First-principles data

Task: estimate the r2SCANh result for orthorhombic Ga2GeO5 in No. 58.
Answer: volume 12.2 Å³ per atom

Task: estimate the DFT-r2SCAN result for Ba2Ru3O10 in C2/m.
Answer: volume 14.3 Å³ per atom

Task: estimate the r2SCAN+U result for monoclinic Na4ZnO3 in No. 9.
Answer: volume 14.7 Å³ per atom

Q: What does DFT-r2SCAN give for orthorhombic Nd11Cu4In9 in No. 65?
A: The volume is 26.2 Å³ per atom.

Q: What does r2SCAN+rVV10 give for ZnC2O4 in P21/c?
A: The volume is 10.1 Å³ per atom.

Q: What does DFT-r2SCAN give for tetragonal NaGaS2 in No. 122?
A: The volume is 22.8 Å³ per atom.

Q: What does DFT-r2SCAN give for orthorhombic Zr3HgO in No. 63?
A: The volume is 18.1 Å³ per atom.

Task: estimate the DFT-r2SCAN result for Ruddlesden–Popper Sr3V2O7.
Answer: volume 12.4 Å³ per atom

Q: What does DFT-r2SCAN give for rhombohedral Na8As2Te in No. 166?
A: The volume is 26.7 Å³ per atom.

Q: What does DFT-r2SCAN give for tetragonal MgZnSi2As4 in No. 82?
A: The volume is 22.4 Å³ per atom.

Q: What does r2SCAN+rVV10 give for tetragonal MgZnS2 in No. 115?
A: The volume is 20.9 Å³ per atom.

Task: estimate the DFT-r2SCAN result for tetragonal Ag2HgGeSe4 in No. 121.
Answer: volume 26.6 Å³ per atom